Computed values

wurtzite AlP / r2SCAN / ρ$_{calc}$: 2.340 g/cc / mean NN distance: 2.370 angstrom / a-axis length: 3.867 angstrom / unit-cell edge length c: 6.353 angstrom / shortest Al nearest-neighbor distance: 2.370 angstrom [expt.: AlP (F-43m): density = 2.42 g/cm³]
BiZn$_2$Ba$_2$SbF$_2$ (P4mm, tetragonal) / r2SCAN / ρ$_{calc}$: 6.519 g/cc / mean NN distance: 2.716 angstrom / a-axis length: 4.494 angstrom / unit-cell edge length c: 9.764 angstrom / mean distance between the bismuth site and the 4 closest atoms: 2.814 angstrom
Pt$_3$LuB (P4mm, tetragonal) / r2SCAN / ρ$_{calc}$: 16.53 g/cc / mean NN distance: 2.262 angstrom / a-axis length: 3.922 angstrom / unit-cell edge length c: 5.034 angstrom / mean distance between the lutetium site and the 16 closest atoms: 3.084 angstrom
Ga$_2$AlCd$_3$Sb$_3$Te$_3$ (Cm, monoclinic) / HSE06 / ρ$_{calc}$: 5.423 g/cc / mean NN distance: 2.706 angstrom / a-axis length: 7.714 angstrom / lattice parameter b: 13.36 angstrom / unit-cell edge length c: 7.871 angstrom / cell angle beta (conventional cell): 109.1 deg
Cd$_2$CuMgSe$_4$ (I-42m, tetragonal) / r2SCAN / ρ$_{calc}$: 5.029 g/cc / mean NN distance: 2.487 angstrom / a-axis length: 5.940 angstrom / unit-cell edge length c: 11.76 angstrom / mean Cd–neighbor distance (4 nearest neighbors): 2.640 angstrom
AlLa$_3$S$_6$ (P3m1, trigonal) / r2SCAN / ρ$_{calc}$: 4.252 g/cc / mean NN distance: 2.720 angstrom / a-axis length: 4.488 angstrom / unit-cell edge length c: 14.24 angstrom / mean distance between the aluminum site and the 4 closest atoms: 2.535 angstrom
Sr2Ag2Al (Immm) / PBEsol / ρ$_{calc}$: 5.297 g/cc / mean NN distance: 2.954 angstrom / a-axis length: 4.568 angstrom / lattice parameter b: 5.929 angstrom / unit-cell edge length c: 9.675 angstrom / mean distance between the silver site and the 10 closest atoms: 3.124 angstrom
NiIrZrMg (F-43m, cubic) / r2SCAN / ρ$_{calc}$: 9.647 g/cc / mean NN distance: 2.736 angstrom / a-axis length: 6.319 angstrom / mean distance between the nickel site and the 8 closest atoms: 2.736 angstrom
Cs$_2$SiClBr$_5$ (I4mm, tetragonal) / HSE06 / ρ$_{calc}$: 3.779 g/cc / mean NN distance: 2.685 angstrom / a-axis length: 7.681 angstrom / unit-cell edge length c: 10.86 angstrom / mean distance between the silicon site and the 6 closest atoms: 2.378 angstrom
Al$_2$Ni$_5$Co (I4/mmm, tetragonal) / r2SCAN / ρ$_{calc}$: 7.625 g/cc / mean NN distance: 2.491 angstrom / a-axis length: 5.044 angstrom / unit-cell edge length c: 6.957 angstrom / mean Ni–neighbor distance (12 nearest neighbors): 2.501 angstrom / mean Co–neighbor distance (12 nearest neighbors): 2.501 angstrom
Ga$_2$Sr$_3$As$_4$ (C2/c, monoclinic) / HSE06 / ρ$_{calc}$: 4.771 g/cc / mean NN distance: 2.687 angstrom / a-axis length: 13.57 angstrom / lattice parameter b: 10.53 angstrom / unit-cell edge length c: 6.841 angstrom / cell angle beta (conventional cell): 90.19 deg [expt.: density = 4.847 g/cm³ (single crystal, 200 K, calculated from X-ray cell)]
Al$_6$Pt$_3$Nb$_2$Ta (Cmmm, orthorhombic) / r2SCAN / ρ$_{calc}$: 9.943 g/cc / mean NN distance: 2.698 angstrom / a-axis length: 4.102 angstrom / lattice parameter b: 12.26 angstrom / unit-cell edge length c: 7.398 angstrom / mean Nb–neighbor distance (12 nearest neighbors): 2.885 angstrom
SrZrAu2 (P4/mmm) / r2SCAN / ρ$_{calc}$: 10.11 g/cc / mean NN distance: 3.027 angstrom / a-axis length: 3.550 angstrom / unit-cell edge length c: 7.465 angstrom / mean distance between the gold site and the 5 closest atoms: 2.917 angstrom
Ag2CdGeSe3S (Cm) / r2SCAN / ρ$_{calc}$: 5.451 g/cc / mean NN distance: 2.407 angstrom / a-axis length: 8.174 angstrom / lattice parameter b: 8.278 angstrom / unit-cell edge length c: 7.256 angstrom / cell angle beta (conventional cell): 123.8 deg
CoYK$_2$O$_4$ (Pm, monoclinic) / HSE06 / ρ$_{calc}$: 4.012 g/cc / mean NN distance: 2.089 angstrom / a-axis length: 3.453 angstrom / lattice parameter b: 5.558 angstrom / unit-cell edge length c: 6.270 angstrom / cell angle beta (conventional cell): 93.81 deg
ordered Sn$_{0.2}$Si$_{0.8}$ (C2/m, monoclinic) / r2SCAN / ρ$_{calc}$: 3.381 g/cc / mean NN distance: 2.394 angstrom / a-axis length: 13.29 angstrom / lattice parameter b: 3.996 angstrom / unit-cell edge length c: 9.819 angstrom / cell angle beta (conventional cell): 119.5 deg